Simulation summary

Crystal & Symmetry & Theory & Remark & Total magnetic moment per atom [Bohr magnetons per atom] \\
\hline
thortveitite-type Ca2As2O7 & C2/m & r²SCAN+rVV10 & - & 0.0 \\
BiSc(PO₄)₂ & I4̄m2, tetragonal & HSE & - & 0.0 \\
Sn₂GeO₆ & P4₂/mnm, tetragonal & r²SCAN & - & 0.0 \\
Sc₂WC₂ & C2/m, monoclinic & r²SCAN & the magnetic order is undecided & 0.1 \\
Ti₄AlC₂ & Cmcm, orthorhombic & GGA-PBEsol & - & 0.0 \\
LuInO₃ & Ibca, orthorhombic & r²SCANh & - & 0.0 \\
Al₂CS & I4̄2d, tetragonal & r²SCAN+rVV10 & - & 0.0 \\
In₃SnI₅ & P2₁2₁2₁, orthorhombic & r²SCAN+rVV10 & - & 0.0 \\
Ag₂CdSnTe₄ & I4̄, tetragonal & r²SCAN & - & 0.0 \\
SrLaBi & I4/mmm & r²SCAN+rVV10 & the magnetic order is undecided & 0.2 \\
Co₅Pt & C2/m, monoclinic & r²SCAN & - & 1.7 \\
BaPdSi & P2₁3, cubic & GGA-PBEsol & - & 0.0 \\